Within r²SCAN+rVV10, anatase-phase TiO2 with 1 Lu substituted for Ti and 1 H inserted interstitially in a cell of 16 formula units (zero-stress geometry in Pm, lowest-energy atomic arrangement found, directions of the perfect anatase cell, taking a ≤ b) (remark: this method missed its lab check) is found to have a soft-mode frequency along a of 109 cm-1, a soft-mode frequency along b of 245 cm-1, a soft-mode frequency along c of 314 cm-1, a soft-mode share of the ionic permittivity along a of 0.11, a soft-mode share of the ionic permittivity along b of 0.52 and a soft-mode share of the ionic permittivity along c of 0.12. perovskite-phase CaTiO3 with Na occupying 1 of the Ca sites and F occupying 1 of the O sites in 8 formula units (lowest-energy ordering sampled, stress-free Pm structure, pseudocubic axes labeled so that a ≤ b ≤ c) was studied in DFT (PBEsol) (remark: the same calculation in r2SCAN+rVV10 missed its lab check; the perovskite cell's tilts and polarity may come from its cation order; the cell is polar, so this may be a frozen ferroelectric's response), where its soft-mode frequency along a equals 79 cm-1, its soft-mode frequency along b equals 49 cm-1, its soft-mode frequency along c equals 133 cm-1, its soft-mode share of the ionic permittivity along a equals 0.71, its soft-mode share of the ionic permittivity along b equals 0.17 and its soft-mode share of the ionic permittivity along c equals 0.20. Within DFT-LDA, perovskite BaZrO3 with 2 Na substituting for Ba and 1 O vacancy per 8 formula units (lowest-total-energy arrangement found, relaxed lattice and positions, Pmm2, c ≥ b ≥ a in pseudocubic axes) (remark: the same calculation in r2SCAN+rVV10 missed its lab check; the cell is polar, so this may be a frozen ferroelectric's response; its symmetry isn't settled) is found to have a soft-mode frequency along a of 13 cm-1, a soft-mode frequency along b of 31 cm-1, a soft-mode frequency along c of 91 cm-1, a soft-mode share of the ionic permittivity along a of 0.17, a soft-mode share of the ionic permittivity along b of 0.32 and a soft-mode share of the ionic permittivity along c of 0.22. rutile-structured TiO2 with Ti-site co-substitution of 2 Al and 1 Mo per 16-f.u. supercell (most stable of the configurations tested, unstressed, monoclinic Cm, axes as in ideal rutile with a ≤ b) was studied in r²SCAN+rVV10 (remark: this method missed its lab check; functionals disagree on whether it's polar; the cell is polar, so this may be a frozen ferroelectric's response; undoped rutile TiO2 comes out much too soft), where its soft-mode frequency along a equals 49 cm-1, its soft-mode frequency along b equals 49 cm-1, its soft-mode frequency along c equals 83 cm-1, its soft-mode share of the ionic permittivity along a equals 0.15, its soft-mode share of the ionic permittivity along b equals 0.15 and its soft-mode share of the ionic permittivity along c equals 0.18. perovskite SrZrO3 with 1 Ce for Zr in 8 formula units (stress-free, space group P-1, pseudocubic axes a ≤ b ≤ c) was studied in r²SCAN+rVV10 (remark: this method missed its lab check), where its soft-mode frequency along a equals 114 cm-1, its soft-mode frequency along b equals 152 cm-1, its soft-mode frequency along c equals 149 cm-1, its soft-mode share of the ionic permittivity along a equals 0.13, its soft-mode share of the ionic permittivity along b equals 0.11 and its soft-mode share of the ionic permittivity along c equals 0.15. rutile TiO2 with 1 Ti replaced by Bi and 1 O by F in a supercell of 16 formula units (minimum-energy configuration among those tried, full stress relaxation, space group 42, ideal-rutile a ≤ b) was studied in r²SCAN+rVV10 (remark: this method missed its lab check; the rutile cell can't hold a distortion that may lower it; functionals disagree on whether it's polar; the cell is polar, so this may be a frozen ferroelectric's response; undoped rutile TiO2 comes out much too soft), where its soft-mode frequency along a equals 29 cm-1, its soft-mode frequency along b equals 29 cm-1, its soft-mode frequency along c equals 39 cm-1, its soft-mode share of the ionic permittivity along a equals 0.13, its soft-mode share of the ionic permittivity along b equals 0.13 and its soft-mode share of the ionic permittivity along c equals 0.74. rutile TiO2–HfO2 with (101) superlattice ordering (1 cation layers alternating with 3, unstressed Pc phase, parent rutile axes) was studied in DFT (PBEsol) (remark: the same calculation in r2SCAN+rVV10 missed its lab check; the cell is polar, so this may be a frozen ferroelectric's response; undoped rutile TiO2 comes out much too soft), where its soft-mode frequency along a equals 216 cm-1, its soft-mode frequency along b equals 203 cm-1, its soft-mode frequency along c equals 249 cm-1, its soft-mode share of the ionic permittivity along a equals 0.44, its soft-mode share of the ionic permittivity along b equals 0.20 and its soft-mode share of the ionic permittivity along c equals 0.15.